{"formula": "a shorted capacitor of wurtzite Al0.67Sc0.33N (0001) between Ti-ended TiN(111) electrodes", "case": "8 cation planes thick, ordered alloy with zigzag chains of the rarer cation, rock-salt TiN strained to fit the film, abrupt single-domain model, with Nb in place of the metal of the electrode's first plane at its top interface, polarized toward the top interface", "xc": "r2SCAN+rVV10", "remark": "not checked against measurements; the electrode is strained by up to 5.6%", "out-of-plane polarisation at the film centre normalised to the bulk value [%]": 105}
{"formula": "wurtzite AlN(0001) capacitor with short-circuited Pt(111) electrodes", "case": "8 cation planes thick, fcc Pt strained to fit the film, single domain, with 1/3 F added for each outermost cation at its top interface, polarized away from the top interface", "xc": "r2SCAN+rVV10", "remark": "not checked against measurements; an interface reacted", "out-of-plane polarisation at the film centre normalised to the bulk value [%]": 101}
{"formula": "polar Pca2_1 HfO₂(001) slab between the Ti faces of two TiN(111) electrodes shorted together", "case": "8 cation planes thick, rock-salt TiN strained to fit the film, abrupt single-domain model, polarization counted from cubic fluorite, with 1/2 O added and 1/2 H added for each outermost cation at its top interface, polarized toward the top interface", "xc": "r2SCAN+rVV10", "remark": "not checked against measurements", "out-of-plane polarisation at the film centre normalised to the bulk value [%]": 99}